{"formula": "polar orthorhombic HfO2", "sg": "Pca21, No. 29", "case": "O–H defect pair (O_i–H_i), charge 0, spin 1/2, about C1 symmetry, nucleus: Hf with 8 O at 2.09 to 2.58 Å, 2.12 Å from the atom with the most spin", "xc": "PBEsol on HSE06 geometries", "remark": "this charge is never the stable one; the electron may be partly the host's own; the isotropic part lacks core polarization", "isotropic hyperfine coupling constant of ¹⁷⁷Hf [MHz]": -10.7, "¹⁷⁷Hf dipolar HFC A_dip (A∥ = A_iso + 2A_dip) [MHz]": 0.61}